Calculated properties

ZnC2N4H2 [Pnnm] was studied in r²SCAN+rVV10, where its total magnetic moment per atom equals 0.00 μB per atom.